Simulation summary

Calculations on a neutral P vacancy (site 2 of 2) in Al3SbP2 (Cc) (36-atom cell) with HSEsol yield a theoretical widest band gap in the vicinity of the Fermi level of 0.648 eV and a theoretical E_gap (HOMO-LUMO) of 0.000 eV.

Calculations on CsKAgInCl6 (F-43m, no. 216) with LDA (remark: doubtful) yield a hole effective mass (harmonic mean over directions) of 0.547 m0.

Calculations on Mg substituting for Na in nitratine (NaNO3) (1 out of 8) with r²SCAN yield a cell parameter a of 4.985 angstrom, a c of 16.27 angstrom, an average nearest-neighbor distance at the 6-coordinate dopant site of 2.105 angstrom and a relative change in mean atomic volume of -3.030 %.

With GFN1-xTB (tight binding), we obtain for TaWMo2S5Se3 (Pm, no. 6) a theoretical band gap Eg of 0.00 eV.

Calculations on Hf2CSn MAX phase (P63/mmc, no. 194) with TPSS (remark: doubtful) yield an average DOS within approximately ±0.4 eV of the Fermi level of 0.314 states/eV per atom.

With r2SCAN+rVV10, we obtain for a 2D form of α-GeSe (Pnma, no. 62) (4-layer stack) a hole effective mass (harmonic mean over directions) of 0.323 m0.

Calculations on ZnCd3Se4 (I-42m, no. 121) with PBE+D3(BJ) yield a K0 of 32 GPa.

Calculations on a neutral missing Mn atom in BaMnO3 (Pm-3m, no. 221) (40-atom supercell, elemental reference states) with PBEsol yield a formation energy of 6.43 eV.